Calculated properties

At the PBEsol on HSE06 geometries level, N at an interstitial site next to a substitutional Sn dopant in silicon-I (charge 0, spin 1/2, about Cs symmetry, nucleus: Si with 1 N at 1.76 Å, 3 Si at 2.32 to 2.65 Å and 1 Sn at 2.63 Å, 2.65 Å from the atom with the most spin) (remark: sensitive to the k-mesh) shows a Voronoi atomic spin population ρ of 0.032 electrons.